DFT results

Compound	System	Method	Remark	Quadrupole coupling C_Q of ¹⁷O [MHz]
amorphous InGaZnO4	O atom (bonded to 2 In and 1 Zn; 3.24 Å from the defect) at interstitial H (charge -1; as H on metal; nearest metals Ga at 1.6 Å, Zn at 2.9 Å, Ga at 3.2 Å, In at 3.2 Å and Ga at 3.3 Å)	LAK on r2SCAN geometries	such values missed their lab check; a learned potential made the glass; usually not the lowest form at this charge	5.03